DFT-r2SCAN run on Sr2Ag3Zn5 (Ibam, No. 72) finished: permittivity at 633 nm (ε1) = -17, permittivity at 633 nm (ε2) = 12
r2SCAN+rVV10 run on Ca3Bi2Sb (P63/mcm) finished: permittivity at 633 nm (ε1) = 3.4, permittivity at 633 nm (ε2) = 0.76
r2SCAN+U run on CrV2O6 (P42/mnm, No. 136) finished: permittivity at 633 nm (ε1) = 5.3, permittivity at 633 nm (ε2) = 4.9
DFT-r2SCAN run on Sc2MgCu2Au2Al (P-4m2, No. 115) finished: permittivity at 633 nm (ε1) = -7.2, permittivity at 633 nm (ε2) = 9.6
DFT-r2SCAN run on La2Pd4AgAs3 (P-4m2, No. 115) finished: permittivity at 633 nm (ε1) = 3.2, permittivity at 633 nm (ε2) = 12
DFT-r2SCAN run on Y4PS3 (I4/mmm, No. 139) finished: permittivity at 633 nm (ε1) = -3.8, permittivity at 633 nm (ε2) = 1.3
DFT-r2SCAN run on VCr (Pm-3m) finished: permittivity at 633 nm (ε1) = 23, permittivity at 633 nm (ε2) = 22
DFT-r2SCAN run on CuZn2 (C2/m, No. 12) finished: permittivity at 633 nm (ε1) = -7.2, permittivity at 633 nm (ε2) = 7.0
DFT-r2SCAN run on BaAuGa2Ge (P4mm) finished: permittivity at 633 nm (ε1) = -5.9, permittivity at 633 nm (ε2) = 14
DFT-r2SCAN run on SrMnNiP2 (I-4m2, No. 119) finished: permittivity at 633 nm (ε1) = 5.2, permittivity at 633 nm (ε2) = 9.8
DFT-r2SCAN run on TiNb3N4 (Pm-3m) finished: permittivity at 633 nm (ε1) = -22, permittivity at 633 nm (ε2) = 5.7
DFT-r2SCAN run on Y3Mg3RhIr2 (P-62m) finished: permittivity at 633 nm (ε1) = -3.8, permittivity at 633 nm (ε2) = 21
DFT-r2SCAN run on ScHf2Si2 (P4/mbm) finished: permittivity at 633 nm (ε1) = 9.2, permittivity at 633 nm (ε2) = 18
DFT-r2SCAN run on Ce2ONSe (P3m1, No. 156) finished: permittivity at 633 nm (ε1) = 12, permittivity at 633 nm (ε2) = 1.3
DFT-r2SCAN run on CaLaInSn (Pmmm) finished: permittivity at 633 nm (ε1) = -3.3, permittivity at 633 nm (ε2) = 18
DFT-r2SCAN run on Cu2Au3Zn2 (C2/m, No. 12) finished: permittivity at 633 nm (ε1) = -17, permittivity at 633 nm (ε2) = 9.7
DFT-r2SCAN run on TiVGeC (P-3m1, No. 164) finished: permittivity at 633 nm (ε1) = 2.8, permittivity at 633 nm (ε2) = 18
DFT-r2SCAN run on Ti4Al2CN (P-3m1) finished: permittivity at 633 nm (ε1) = 6.8, permittivity at 633 nm (ε2) = 15
r2SCAN+rVV10 run on Eu3O(OH)4 (P-3m1, No. 164) finished: permittivity at 633 nm (ε1) = 2.5, permittivity at 633 nm (ε2) = 1.9
DFT-r2SCAN run on La2AuGe3 (Fmmm, No. 69) finished: permittivity at 633 nm (ε1) = 1.7, permittivity at 633 nm (ε2) = 19
DFT-r2SCAN run on Mg6Rh2Ag (P-3m1, No. 164) finished: permittivity at 633 nm (ε1) = -4.5, permittivity at 633 nm (ε2) = 11
r2SCAN+rVV10 run on Sn5PTe4 (Imm2, No. 44) finished: permittivity at 633 nm (ε1) = -12, permittivity at 633 nm (ε2) = 48
DFT-r2SCAN run on IrPdZn5 (P4/mmm, No. 123) finished: permittivity at 633 nm (ε1) = -9.1, permittivity at 633 nm (ε2) = 12
DFT-r2SCAN run on Zr2Rh2Sn (P4/mbm) finished: permittivity at 633 nm (ε1) = 6.6, permittivity at 633 nm (ε2) = 22